DFT results

θ-TaN
functional: r2SCAN
theoretical density: 15.03 g/cm^3
energy above the convex hull of competing phases: 22 meV atom⁻¹
cohesive energy: 7.71 eV atom⁻¹
observed: TaN (hexagonal, P-62m): cohesive energy = 7.8 eV per atom (atomization enthalpy at 298 K, thermochemical cycle); TaN (phase not stated): density = 13.7 g/cm³

zirconium carbide (ZrC) (#194)
functional: r2SCAN
theoretical density: 6.56 g/cm^3
cohesive energy: 7.55 eV atom⁻¹
DOS(E$_F$): 0.14 per eV per atom
observed: ZrC (cubic, Fm-3m): density = 6.73 g/cm³ (293 K), cohesive energy = 7.92 eV per atom (atomization energy from thermochemical data at 298 K)

Tm$_8$Ni$_3$Pt$_{21}$ intermetallic (#225)
functional: r2SCAN
theoretical density: 17.81 g/cm^3
energy above the convex hull of competing phases: 25 meV atom⁻¹
DOS(E$_F$): 0.70 per eV per atom

Ag$_{11}$V$_{12}$IF$_{72}$ (#8), no spin
functional: r2SCAN
theoretical density: 3.86 g/cm^3
cohesive energy: 4.12 eV atom⁻¹

magnesium iridium oxide (Mg$_6$Ir$_2$O$_9$) (#162)
functional: r2SCAN
theoretical density: 6.59 g/cm^3
energy above the convex hull of competing phases: 161 meV atom⁻¹
cohesive energy: 5.13 eV atom⁻¹

silver magnesium indium sulfide (AgMg$_2$InS$_4$) (#8)
functional: r2SCAN
theoretical density: 3.52 g/cm^3
energy above the convex hull of competing phases: 37 meV atom⁻¹
cohesive energy: 3.64 eV atom⁻¹

CsLiZn$_{12}$Al$_2$ intermetallic (#8)
functional: r2SCAN+rVV10
theoretical density: 5.81 g/cm^3
energy above the convex hull of competing phases: 58 meV atom⁻¹
cohesive energy: 1.89 eV atom⁻¹
DOS(E$_F$): 0.27 per eV per atom

C49-TiSi$_2$
functional: HSEsol
theoretical density: 4.20 g/cm^3
energy above the convex hull of competing phases: -67 meV atom⁻¹
observed: density = 3.9 g/cm³ (C49)

GaGe2Si15Te2 (Cmc21)
functional: r2SCAN+D4
theoretical density: 3.33 g/cm^3
energy above the convex hull of competing phases: 27 meV atom⁻¹

magnesium titanium oxide (Mg$_{22}$Ti$_6$O$_{27}$) (#65)
functional: r2SCAN
theoretical density: 3.99 g/cm^3
energy above the convex hull of competing phases: 33 meV atom⁻¹
cohesive energy: 5.45 eV atom⁻¹
DOS(E$_F$): 0.10 per eV per atom

titanium tin fluoride (TiSnF$_8$) (#65)
functional: r2SCAN+rVV10
theoretical density: 4.35 g/cm^3
energy above the convex hull of competing phases: 24 meV atom⁻¹
cohesive energy: 4.69 eV atom⁻¹

iridium vanadium oxide (IrVO$_4$) (#4)
functional: r2SCAN+U
theoretical density: 8.30 g/cm^3
DOS(E$_F$): 0.15 per eV per atom